Computed values

Li₆S₂Se [No. 139], (101) surface, 11.9 Å thick film by PBEsol → valence band maximum below the vacuum level 5.04 eV
Al₂Na₂SSe₃ [No. 5], Sb dopant on a S site, 1 out of 6 by HSE06 → computed widest gap in the density of states around E_F 1.574 eV, computed E_LUMO − E_HOMO 1.471 eV, M_tot per cell 1 Bohr magnetons, max. atomic spin moment m_s 0.506 Bohr magnetons